Calculated properties

compound, space group, method, calculated VBM–CBM gap [eV]
tetragonal As2Ga3N, "I-4m2, tetragonal", GGA-PBEsol, 0.00